First-principles data

AlN(0001) with every top Al capped, three quarters by NH2 and one quarter by NH3, recoil ejection of Al(NH2) from the surface, outward-normal kick to Al(NH2) (3× Al-N surface bonds, Al at −2.42 Å relative to the highest atom), 1.00 nm² cell area, 0 K, one trajectory, 13.92 eV recoil, fragment comprising the kicked atoms and ligands that remained bound to them, less any that dissociated / r2SCAN molecular dynamics (remark: may be off, as the trajectory didn't conserve energy well) / height gained by the departing fragment at t = 104.88 fs: 3.52 Å / height gained by the departing fragment at t = 158.88 fs: 4.00 Å / height gained by the departing fragment at t = 205.38 fs: 4.50 Å / height gained by the departing fragment at t = 238.38 fs: 5.00 Å / height gained by the departing fragment at t = 278.69 fs: 5.51 Å / height gained by the departing fragment at t = 327.78 fs: 6.02 Å
aminated monoclinic HfO2(001), with 3.8 bridging NH2 and 3.8 bridging OH per nm², then modified (added HCl: 5.7 per nm²), recoil ejection of Cl from the surface, kick along the outward normal to the Cl atom, which has no covalent bonds to the surface and lies 0.08 Å below the highest atom, 1.06 nm² cell at 0 K, one trajectory after a recoil of 1.248 eV, the departing fragment being the kicked atoms with any ligands that hung on them, less any that have broken away / r2SCAN molecular dynamics (remark: may be off, as the trajectory didn't conserve energy well) / height gained by the departing fragment at t = 20.8 fs: 0.53 Å / height gained by the departing fragment at t = 41.8 fs: 1.00 Å / height gained by the departing fragment at t = 70.3 fs: 1.52 Å / height gained by the departing fragment at t = 104.8 fs: 2.02 Å / height gained by the departing fragment at t = 136.3 fs: 2.51 Å / height gained by the departing fragment at t = 179.8 fs: 3.01 Å
bromine-modified monoclinic ZrO2(-111) (formerly bare, O substituted by 2 Br, 6.8 per nm²), recoil ejection of ZrBr3 from the surface, outward-normal kick to ZrBr3 (3× Zr-Br surface bonds, Zr at −2.12 Å relative to the highest atom), 1.33 nm² cell area, 0 K, one trajectory, 2.348 eV recoil, fragment comprising the kicked atoms and ligands that remained bound to them, less any that dissociated / r2SCAN molecular dynamics (remark: may be off, as the trajectory didn't conserve energy well) / height gained by the departing fragment at t = 44.04 fs: 0.50 Å / height gained by the departing fragment at t = 95.04 fs: 1.03 Å / height gained by the departing fragment at t = 149.04 fs: 1.50 Å / height gained by the departing fragment at t = 218.04 fs: 2.01 Å / height gained by the departing fragment at t = 305.03 fs: 2.51 Å / height gained by the departing fragment at t = 416.03 fs: 3.01 Å
α-cristobalite SiO2(101) with 4.9 Cl per nm², recoil ejection of Si from the surface, kick along the outward normal to the Si atom, which has 4 Si-O bonds to the surface and lies 3.37 Å below the highest atom, 1.63 nm² cell at 0 K, one trajectory after a recoil of 28.59 eV, the departing fragment being the kicked atoms with any ligands that hung on them, less any that have broken away / r2SCAN molecular dynamics / height gained by the departing fragment at t = 40.45 fs: 3.57 Å / height gained by the departing fragment at t = 49.3 fs: 4.01 Å / height gained by the departing fragment at t = 61.23 fs: 4.54 Å / height gained by the departing fragment at t = 76.14 fs: 5.05 Å / height gained by the departing fragment at t = 101 fs: 5.52 Å / height gained by the departing fragment at t = 132.15 fs: 6.01 Å